Calculated properties

compound & system & theory & remark & Cu 2p3/2 core-electron binding energy (CEBE) from E_F on a scale anchored to one measured line [eV] & Cu 2p3/2 core-level shift with respect to the substrate line [eV] \\
\hline
bare Cu(100) surface & surface Cu atom (bonded to 8 Cu, and to C of the adsorbate; 0.1 Å above the adsorbate-free surface's top heavy atom) beside intact adsorbed pyridine, surface concentration Γ = 0.99 nm⁻² & RPBE ΔSCF on r2SCAN+rVV10 geometries & its lab check passed, but had no case like this & 932.77 & -0.04 \\